{"formula": "CaIr₂BP", "sg": "I4mm, #107", "xc": "hybrid DFT (HSE06)", "ΔEf [eV atom⁻¹]": -0.81}
{"formula": "Ga₂AlNP₂", "sg": "Imm2, #44", "case": "at p = 2 GPa", "xc": "PET-OMat-S (machine-learned potential)", "mean atomic volume [Å^3/atom]": 16.8}